Calculated properties

MgO | r2SCAN+rVV10 | theoretical density: 3.62 g cm⁻³ | E_hull (compound itself excluded from the hull): -1578 meV atom⁻¹ | cohesive energy of the solid: 5.36 eV atom⁻¹ [expt.: density = 3.6 g/cm³ (periclase, specific gravity), cohesive energy = 1000 kJ/mol]
MgGa2SiN4 (I-42m, No. 121) | r²SCAN | theoretical density: 4.70 g cm⁻³ | E_hull (compound itself excluded from the hull): 29 meV atom⁻¹ | cohesive energy of the solid: 4.88 eV atom⁻¹
AlTaO4 (Pbcn, No. 60) | r²SCAN | theoretical density: 7.52 g cm⁻³ | E_hull (compound itself excluded from the hull): -27 meV atom⁻¹ | cohesive energy of the solid: 7.03 eV atom⁻¹ [expt.: density = 7.47 g/cm³ (alumotantite)]
BiNiSe (P213, No. 198) | r2SCAN+rVV10 | theoretical density: 9.69 g cm⁻³ | E_hull (compound itself excluded from the hull): -1 meV atom⁻¹ | cohesive energy of the solid: 3.64 eV atom⁻¹ | total density of states (TDOS) at E_F: 0.456 per eV per atom
Y2PtSi (Amm2) | r²SCAN | theoretical density: 7.46 g cm⁻³ | E_hull (compound itself excluded from the hull): 5 meV atom⁻¹ | cohesive energy of the solid: 5.77 eV atom⁻¹ | total density of states (TDOS) at E_F: 0.54 per eV per atom
BaSe2S (P21) | r²SCAN | theoretical density: 4.93 g cm⁻³ | E_hull (compound itself excluded from the hull): 1 meV atom⁻¹ | cohesive energy of the solid: 3.77 eV atom⁻¹
Li2CuAs (P63/mmc) | r²SCAN | theoretical density: 4.27 g cm⁻³ | E_hull (compound itself excluded from the hull): -15 meV atom⁻¹ | cohesive energy of the solid: 3.07 eV atom⁻¹ | total density of states (TDOS) at E_F: 0.08 per eV per atom
spinel CdIn2O4 (Fd-3m, No. 227) | r²SCAN | theoretical density: 6.93 g cm⁻³ | E_hull (compound itself excluded from the hull): -17 meV atom⁻¹ | cohesive energy of the solid: 4.16 eV atom⁻¹ [expt.: density = 6.92 g/cm³ (spinel, powder)]
CaZr(BO3)2 (R-3, No. 148) | r²SCAN | theoretical density: 3.64 g cm⁻³ | E_hull (compound itself excluded from the hull): 9 meV atom⁻¹ | cohesive energy of the solid: 6.89 eV atom⁻¹
K2MnCr2S6 (Cm) | r²SCAN | theoretical density: 3.00 g cm⁻³ | E_hull (compound itself excluded from the hull): 7 meV atom⁻¹ | cohesive energy of the solid: 3.86 eV atom⁻¹
KAlTe2 (I4/mcm) | r²SCAN | theoretical density: 4.07 g cm⁻³ | cohesive energy of the solid: 3.21 eV atom⁻¹
Ba2AuInO4 (P4/mmm, No. 123) | r²SCAN | theoretical density: 7.27 g cm⁻³ | E_hull (compound itself excluded from the hull): -14 meV atom⁻¹
GaNb4S8 (F-43m, No. 216) | r²SCAN | theoretical density: 4.59 g cm⁻³ | E_hull (compound itself excluded from the hull): 22 meV atom⁻¹ | cohesive energy of the solid: 5.21 eV atom⁻¹ | total density of states (TDOS) at E_F: 0.50 per eV per atom
Ag2CdSnTe4 (I-42m) | r2SCAN+rVV10 | theoretical density: 5.97 g cm⁻³ | E_hull (compound itself excluded from the hull): 26 meV atom⁻¹ | cohesive energy of the solid: 2.87 eV atom⁻¹
TiSn3O8 (Immm, No. 71) | r²SCAN | theoretical density: 6.30 g cm⁻³ | E_hull (compound itself excluded from the hull): 28 meV atom⁻¹ | cohesive energy of the solid: 5.31 eV atom⁻¹
BaLu2Te4 (Pnma) | r2SCAN+rVV10 | theoretical density: 6.98 g cm⁻³ | E_hull (compound itself excluded from the hull): -43 meV atom⁻¹ | cohesive energy of the solid: 4.81 eV atom⁻¹
InSCl (Pmmn, No. 59) | r2SCAN+rVV10 | theoretical density: 4.23 g cm⁻³ | E_hull (compound itself excluded from the hull): 15 meV atom⁻¹ | cohesive energy of the solid: 3.41 eV atom⁻¹
PbCd6O8 (Fm-3m, No. 225) | r²SCAN | theoretical density: 8.02 g cm⁻³ | E_hull (compound itself excluded from the hull): 27 meV atom⁻¹ | cohesive energy of the solid: 3.32 eV atom⁻¹
RuZn (P-6m2, No. 187) | r²SCAN | theoretical density: 10.03 g cm⁻³ | E_hull (compound itself excluded from the hull): 155 meV atom⁻¹ | cohesive energy of the solid: 3.85 eV atom⁻¹ | total density of states (TDOS) at E_F: 0.48 per eV per atom
Fe5AlSi4 (P4/mmm) | r²SCAN | theoretical density: 6.72 g cm⁻³ | E_hull (compound itself excluded from the hull): 18 meV atom⁻¹ | cohesive energy of the solid: 4.84 eV atom⁻¹ | total density of states (TDOS) at E_F: 0.20 per eV per atom
Mg7In5 (Cmmm, No. 65) | r²SCAN | theoretical density: 4.59 g cm⁻³ | E_hull (compound itself excluded from the hull): 5 meV atom⁻¹ | cohesive energy of the solid: 2.13 eV atom⁻¹ | total density of states (TDOS) at E_F: 0.37 per eV per atom
Ba3ZrF10 (Cmcm, No. 63) | r²SCAN | theoretical density: 5.17 g cm⁻³ | E_hull (compound itself excluded from the hull): 3 meV atom⁻¹ | cohesive energy of the solid: 5.68 eV atom⁻¹
TiVS3 (P21/m) | r²SCAN | theoretical density: 3.69 g cm⁻³ | E_hull (compound itself excluded from the hull): 52 meV atom⁻¹ | cohesive energy of the solid: 5.06 eV atom⁻¹ | total density of states (TDOS) at E_F: 0.25 per eV per atom
cubic Laves phase LaMg2 | r²SCAN | theoretical density: 3.67 g cm⁻³ | E_hull (compound itself excluded from the hull): -7 meV atom⁻¹ | cohesive energy of the solid: 2.60 eV atom⁻¹ | total density of states (TDOS) at E_F: 0.74 per eV per atom [expt.: density = 3.677 g/cm³]
chalcopyrite CdSnSb2 | r²SCAN | theoretical density: 5.63 g cm⁻³ | E_hull (compound itself excluded from the hull): -27 meV atom⁻¹ | cohesive energy of the solid: 2.45 eV atom⁻¹ | total density of states (TDOS) at E_F: 0.00 per eV per atom
CaCeV2O8 (I-4m2, No. 119) | r2SCAN+rVV10 | theoretical density: 4.18 g cm⁻³ | E_hull (compound itself excluded from the hull): -40 meV atom⁻¹ | cohesive energy of the solid: 6.39 eV atom⁻¹
Be3Si9B36C (R3m) | r²SCAN | theoretical density: 2.35 g cm⁻³ | E_hull (compound itself excluded from the hull): 38 meV atom⁻¹ | cohesive energy of the solid: 5.86 eV atom⁻¹
Be2Si2As3P (C2, No. 5) | r2SCAN+rVV10 | theoretical density: 3.76 g cm⁻³ | E_hull (compound itself excluded from the hull): 3 meV atom⁻¹ | cohesive energy of the solid: 4.10 eV atom⁻¹
HgBeSe2 (I-42d, No. 122) | r²SCAN | theoretical density: 6.82 g cm⁻³ | E_hull (compound itself excluded from the hull): 30 meV atom⁻¹ | cohesive energy of the solid: 2.90 eV atom⁻¹
LaHfPd6 (P4/mmm, No. 123) | r²SCAN | theoretical density: 11.59 g cm⁻³ | E_hull (compound itself excluded from the hull): 5 meV atom⁻¹ | cohesive energy of the solid: 5.21 eV atom⁻¹ | total density of states (TDOS) at E_F: 0.19 per eV per atom
Sr5Rh2 (C2/c, No. 15) | r²SCAN | theoretical density: 4.47 g cm⁻³ | E_hull (compound itself excluded from the hull): -7 meV atom⁻¹ | cohesive energy of the solid: 3.03 eV atom⁻¹ | total density of states (TDOS) at E_F: 0.52 per eV per atom
ordered GaSe0.5S0.5 (Pnma, No. 62) | r2SCAN+rVV10 | theoretical density: 4.48 g cm⁻³ | E_hull (compound itself excluded from the hull): 6 meV atom⁻¹ | cohesive energy of the solid: 3.68 eV atom⁻¹